[r²SCAN] non-crystalline In-Zn oxide of metal composition In:Zn = 1:5, O atom (bonded to 1 In and 2 Zn; 2.76 Å from the defect) at interstitial H (charge +1; as a hydroxyl; nearest metals Zn at 2.4 Å, Zn at 2.4 Å, Zn at 2.6 Å, Zn at 2.6 Å and In at 2.7 Å) (remark: not checked against measurements; a learned potential made the glass; without the cell's charged background, about 0.2 eV higher per unit of positive charge; with the core hole its sign may differ): initial-state O 1s core-level binding energy shift relative to the O average in the defect-free film = -0.36 eV, O 1s binding energy shift without final-state effects, relative to the same atom in the absence of the defect = 0.06 eV
[r²SCAN] bixbyite In2O3 (Ia-3), Si on In's site next to Ti on In's site, charge +2, on the In site with 6 O at 2.13 to 2.23 Å (remark: such values missed their lab check): initial-state shift in O 1s core-electron binding energy (ΔCEBE) from its perfect-crystal value, for a single atom 2.9 Å from the defect center = 0.58 eV, initial-state shift in O 1s core-electron binding energy (ΔCEBE) from its perfect-crystal value, for a single atom 3.2 Å from the defect center = 0.92 eV, initial-state shift in O 1s core-electron binding energy (ΔCEBE) from its perfect-crystal value, for a single atom 3.5 Å from the defect center = 0.85 eV, initial-state shift in O 1s core-electron binding energy (ΔCEBE) from its perfect-crystal value, for a single atom 4.2 Å from the defect center = -0.08 eV
[RPBE//rev-vdW-DF2] CH3OH on C2H5-precovered Ru(0001) (5.9 C2H5/nm²), surface cell area 1.02 nm² (remark: the same calculation in rev-vdW-DF2 missed its lab check on clean surfaces): adsorption energy, with more negative values meaning stronger binding = 0.19 eV
[TASK on r2SCAN+rVV10 geometries] O-doped 2H-MoSe2 (P63/mmc) with 1% of Se sites substituted (3.2×10²⁰ cm⁻³), periodically doped bulk layered solid, neutral dopants, cell held at the pristine r2SCAN+rVV10 size and shape, no spin-orbit interaction (remark: not checked against measurements): Ec(0.25 of K→H) − E_CBM in the undoped host = 0.033 eV, Δ energy of the conduction valley 0.25 of the way from K to H above the CBM, doped vs. undoped = -0.039 eV, valence-band maximum minus the K valence-valley energy, undoped host = 0.329 eV, doped-minus-undoped depth of the valence valley at K below the valence band edge = 0.032 eV